DFT results

a free-standing (100) film of 6 cation layers cut from polar orthorhombic (Pca21) Hf0.5Zr0.5O2, polar axis c, Hf and Zr in alternate planes, 1×2 cell, bare, doped with 1 Ta for Hf and 1 N for O per 51 Å² cell, dopants in the second cation layer at the face with the lower vacuum level before doping; PBEsol on r2SCAN+rVV10 geometries (remark: the same calculation in r2SCAN+rVV10 missed its lab check; the doped film is only metastable; the doped film is only metastable with the dopants in the middle); segregation energy from the film's middle (negative if favorable): -0.139 eV per Ta